First-principles data

Calculations on HfNCl3 adsorbed on Hf/N-terminated HfN(100) with rev-vdW-DF2 yield a net Bader charge of the adsorbate of -1.48 e, a ΔΦ (after minus before adsorption) at one adsorbate per 1.03 nm² of 1.11 eV and a largest harmonic frequency of the adsorbed species of 750 cm-1.